First-principles data

1. O10SrV4 (P-1): Boltzmann equation in the hybrid HSE06 (remark: without scattering by spins) κL,max/κL,min at 300 K (HSE06, BTE) 2.27, lowest principal lattice thermal conductivity (LTC) at 300 K from an HSE06 phonon BTE calculation 1.45 W m-1 K-1, HSE06 lattice thermal conductivity κ_lat at 300 K, averaged over x, y and z 2.6 W m-1 K-1